formula & space group & case & functional & remark & result \\
\hline
bare CoSi2(111), ending in a Si-Co-Si trilayer & - & C atom (in C8H21N2Si; bonded to 3 H and C; one of 6 alike) of reacted SiH2(NHtBu)2 (split into C8H21N2Si (on Co and Si) and H (on Co and Si)), coverage 0.91 per nm² & r2SCAN+rVV10 & other products may be lower & C–H bond length 1.09 angstrom; internuclear distance of the carbon-carbon bond 1.52 angstrom; z coordinate relative to the highest non-hydrogen atom of the slab without adsorbate 3.5 angstrom \\
a-SiO$_2$ slab with 4.1 surface OH per nm² & - & MoO2Cl2 adsorbed on a full inhibitor layer of pinacolborane (bound by HBpin + H* → BC6H12O2* + H2; 2.8 per nm²), less one molecule per cell,, simulation cell cross-section 1.45 nm² & rev-vdW-DF2//r2SCAN+rVV10 & not checked against measurements; one patch of a glass that a learned potential made; the slab has a lower form & energy change on adsorption of the intact molecule (negative if bound) -0.51 eV \\
isolated Co⁰–Ge⁰ atom pair & - & lowest state found, referenced to the free atoms & scalar-relativistic LDA & not checked against measurements & interaction energy at a separation of 0.25 Å 8987.6 eV; interaction energy at a separation of 0.3 Å 5853.3 eV; interaction energy at a separation of 0.35 Å 3997.0 eV; interaction energy at a separation of 0.4 Å 2687.3 eV; interaction energy at a separation of 0.45 Å 1858.2 eV; interaction energy at a separation of 0.5 Å 1326.8 eV \\
a-Ta$_2$O$_5$ slab with 4.7 surface OH per nm² & - & reaction O-H* + HfCp(OMe)3 → O-Hf(C5H5)(OMe)2* + MeOH (HfCp(OMe)3 = (cyclopentadienyl)trimethoxohafnium), 1.27 nm² surface unit cell, gas-phase pressure of 10 Pa & transition-state theory on optB88-vdW//r2SCAN+rVV10 & r2SCAN+rVV10 missed its lab check on sticking probabilities; one patch of a glass that a learned potential made; the slab has a lower form; with estimated vibrations & base-10 logarithm of the reverse rate coefficient in s⁻¹ at 250 °C 9.6; log10 of the reactive sticking probability at 250 °C 0.0 \\
reaction Rh(acac)* → Rh(CH3C(O)CHC(CH2)O)* + H* on Rh(111) & - & acac: acetylacetonate & rev-vdW-DF2 & - & d(C–H) at the transition state for the bond being cleaved 1.40 angstrom; imaginary frequency of the transition state (magnitude, rigid slab) 711 cm-1; transition-state net Bader charge of the adsorbate 0.00 e; zero-point energy correction to the forward activation energy -0.15 eV \\
Ru on free-standing pristine 1L h-BN under +4% biaxial strain (tensile) & - & - & rev-vdW-DF2 on r2SCAN+rVV10 geometries & not checked against measurements & through-plane migration barrier across the sheet from the landing site 4.36 eV \\
the gas-phase dissociative electron attachment e⁻ + Mo(CO)5(PH3) → Mo(CO)4(PH3)⁻ + CO & - & - & B2GP-PLYP-D3(BJ)//ωB97X-D3(BJ) & not checked against measurements & E$_{th}$ (thermochemical, 0 K) 0.22 eV \\
polar o-ZrO$_2$ with 12.5% of the cations replaced by Fe and 3.12% of the O sites left vacant as compensation & - & zero pressure, one Zr$_{28}$Fe$_4$O$_{62}$ SQS & PBEsol & not checked against measurements & mean electronic dielectric constant 5.77 \\
the reaction cyclo[CH2CH2CH2CHCH]* → cyclo[CH2CH2CHCHCH]* + H* on W(110) & - & - & RPBE//rev-vdW-DF2 & - & E$_a$ from the adsorbed reactant 0.56 eV; E$_{TS}$ relative to the gas-phase reactant -0.13 eV \\
Ge-H oxidation step for SiGe in aqueous PAA (peracetic acid) modeled with the Ge(SiH$_3$)$_3$-H cluster & - & 3 additional explicit water molecules, 1 M etchant, single-step oxidation & ωB97M-V/C-PCM//B3LYP-D4 & this method missed its lab check; B3LYP-D4 and ωB97M-V disagree, so the saddle may be misplaced; probably too high, as this functional overestimates saddles with a long O-O bond; ωB97M-V's barriers for Ge and SiGe are far above those from measured etch rates & overall free-energy barrier ΔG‡ (25 °C, largest climb from the reactants or any earlier minimum) 138.6 kJ mol⁻¹; per-bond log10 TST rate (rate in s⁻¹) for 1 M etchant at T = 25 °C -11.5 \\
S out-diffusion at the Ir(111) surface & - & areal density 1.7 S atoms/nm², from the strongest binding site no more than 2.15 Å below the surface to the strongest one on it & RPBE on rescaled rev-vdW-DF2 geometries & not checked against measurements; metastable, as a structure with a displaced host atom lies lower & ZPE-uncorrected overall barrier 0.03 eV \\
Hf5CuSb3 & P63/mcm & r2SCAN structure & PBEsol + Boltzmann transport with a constant mean free path & the same calculation in r2SCAN missed its lab check; so anisotropic that a polycrystal's value can lie far from the mean & effective carrier density derived from the magnitude of the averaged Hall coefficient at 295 K 1.08 ×10²² cm⁻³; Hall mobility μ$_H$ at 295 K per nanometer of mean free path 2.58 cm²/Vs \\